First-principles data

a TeO$_2$ (101) [P4$_1$2$_1$2]/SeO$_2$ (100) [P4$_2$/mbc] stack was studied in r2SCAN+rVV10, where its W$_{sep}$ equals 0.227 J/m^2, its shortest interfacial contact distance equals 2.55 angstrom and its interfacial dipole shift equals 0.234 eV.
Within r2SCAN+rVV10, a Pd (111) [Fm$\bar{3}$m]/MoO$_2$ (100) [P2$_1$/c] stack, fit 3 is found to have a W$_{sep}$ of 1.96 J/m^2, a shortest interfacial contact distance of 2.04 angstrom and a contact potential across the interface of 0.965 eV.
the KMgH$_3$ (110) [Pm$\bar{3}$m]/GaAs (110) [F$\bar{4}$3m] heterointerface was studied in r2SCAN+rVV10 with HSE06 band edges, where its valence-band offset (film minus the substrate) equals -2.18 eV and its conduction-band offset (film minus the substrate) equals 0.134 eV.
Within r2SCAN with HSE06 band edges, IrRu on an a-SiO$_2$ substrate (remark: a learned potential made the glass; doubtful) is found to have a hole injection barrier of 4.67 eV.
Within r2SCAN+rVV10, Cmcm Gd3NbO7(100) on I-42d CuGaS2(110), fit 2 is found to have a W$_{sep}$ of 1.35 J/m^2, a shortest interfacial contact distance of 1.81 angstrom and an interfacial dipole shift of -2.88 eV.
an AuI (001) [P4$_2$/ncm]/CdGeAs$_2$ (110) [I$\bar{4}$2d] stack was studied in r2SCAN+rVV10, where its W$_{sep}$ equals 0.235 J/m^2, its shortest interfacial contact distance equals 3.59 angstrom and its interfacial dipole shift equals -0.235 eV.
Within r2SCAN+rVV10 with HSE06 band edges, the Rh$_2$O$_3$ (001) [Pbcn]/MgTe$_2$ (110) [Pa$\bar{3}$] heterointerface is found to have a valence-band offset (film minus the substrate) of -0.963 eV and a conduction-band offset (film minus the substrate) of -0.143 eV.
C2/c Ta2O5(100) on R-3m RbErS2(10-14) was studied in r2SCAN+rVV10 with HSE06 band edges (remark: 4f levels left out), where its valence-band offset (film minus the substrate) equals -2.69 eV and its conduction-band offset (film minus the substrate) equals -1.17 eV.
an YTaO$_4$ (11$\bar{1}$) [P2/c]/SrGeO$_3$ (10$\bar{1}$) [C2/c] stack was studied in r2SCAN+rVV10, where its W$_{sep}$ equals 1.18 J/m^2, its shortest interfacial contact distance equals 1.84 angstrom and its interfacial dipole shift equals 0.652 eV.
Within HSE06 with r2SCAN's spin-orbit shift, a BiTeBr/MoSe$_2$ van der Waals heterostructure is found to have a calculated bandgap of the bottom layer of 1.79 eV and a calculated bandgap of the top layer of 1.41 eV.
a (20$\bar{2}$1)-oriented Nb$_2$CP surface (P6$_3$/mmc) was studied in DFT (PBEsol), where its surface energy γ equals 2.26 J/m^2.
ZrSi$_2$ on top of InP (110) was studied in r2SCAN meta-GGA, where its interfacial energy σ equals 0.704 J/m^2.